Computed values

[PBEsol ΔSCF on r²SCAN+rVV10 geometries] OH-terminated α-cristobalite SiO2(101) bearing 4.9 single Si–OH groups per square nanometer, N atom (in CH5GaN; bonded to 2 H and Ga; accepting an H bond from O) of the adsorbed product of the step O-GaMe2* + NH3 → O-GaMe(NH2)* + CH4 (earlier: GaMe3 binds at O-H and loses Me as CH4), coverage = 0.61/nm2 (remark: its lab check passed, but had no case like this; the product may have lower forms): binding energy Eb of the nitrogen 1s level with respect to the vacuum level of the surface without adsorbates (calibrated to one measured line) = 404.51 eV